BaRu (P6₃/mmc, no. 194) was studied in HISS, where its density of states within about 0.2 eV of the Fermi level equals 0.892 states/eV per atom and its mean Fermi velocity equals 5.102 10⁵ m/s.
Within MS0, FrRb2Ag3Bi2 (R-3m) is found to have a calculated smallest direct gap of 1.408 eV.
Ga₂IrRuSr (I4̄m2, no. 119) was studied in r2SCAN, where its density of states within about 0.2 eV of the Fermi level equals 0.650 states/eV per atom, its Drude plasma energy (mean over directions) equals 3.691 eV, its Drude plasma energy (in the basal plane) equals 4.191 eV, its Drude plasma energy (along c) equals 2.397 eV, its resistivity times mean free path, ρλ (mean over directions) equals 16.11 10⁻¹⁶ Ω m² and its resistivity times mean free path, ρλ (in the basal plane) equals 12.82 10⁻¹⁶ Ω m².
Within BEEF-vdW, AgGa₂LaPd (I4̄m2, no. 119) is found to have a volume of 21 Å³ per atom.